First-principles data

crystal  symmetry  system  functional  remark  average thermal kink spacing estimated at 25 °C for non-interacting kinks [nm]  average thermal kink spacing estimated at 200 °C for non-interacting kinks [nm]
copper (Cu)  Fm-3m  kink in the A-type step on the (111) surface, using the kinked (15 13 23) surface without reconstruction, kink separation 11.4 Å, terraces of width 8.3 Å  r2SCAN+rVV10 on rescaled PBEsol geometries  this method missed its lab check; not converged with the slab's thickness or the k-mesh  48  5.6